marcasite-type osmium diphosphide, +1.6% strain along the [010] axis, no transverse cell relaxation; PBE (remark: doubtful); static permittivity 30.6
Ca₂Cs₂Cl₅Br (space group No. 65); rev-vdW-DF2; energy of formation -2.48 eV per atom
NiCo₂RuSi₈ (space group No. 123), at 4 GPa; LDA; volume 12.7 Å³ per atom
PtMoTi₂Si₄ (space group No. 6), at 4 GPa; r2SCAN; calculated band gap 0.00 eV
TiCdSb₂ (space group No. 156), fixed CdZrSb₂ cell; PBE; mean distance to the nearest neighbour 2.820 Å; mean distance from the Ti site to its 4 nearest neighbours 2.856 Å
ordered ZrGe₀.₇₅Sn₀.₂₅ (space group No. 156), +2.4% (0001) biaxial strain, out-of-plane dimension fixed; r2SCAN; density of states within about 0.2 eV of the Fermi level 0.575 states/eV per atom
Hf₂PbSiO₈ (space group No. 3), fixed SnHf₂SiO₈ cell; MS2 (remark: doubtful); hole mass (harmonic mean over directions) 1.657 m_e
GaAlSbBi (space group Pmm2); PET-MAD-S 1.6 (machine-learned potential); bulk modulus 47 GPa
ordered Sn₀.₂₅Ge₀.₇₅Te (space group No. 166), (10-10) in-plane biaxial strain of +2.4%; PBE; energy relative to the unstrained cell 9.362 meV/atom; mean in-plane stress, positive in tension 2.077 GPa
NbTi₃ (space group No. 44), (100) in-plane biaxial strain of -1%; PBE; volume 17.3 Å³ per atom
TiSrN₂ (space group No. 129), at 10 GPa; PBEsol; lowest optical phonon at the zone centre (negative if imaginary) 120.3 cm⁻¹
TlMnF3 (space group Pm-3m); r2SCAN (remark: not the ground state); calculated band gap 1.83 eV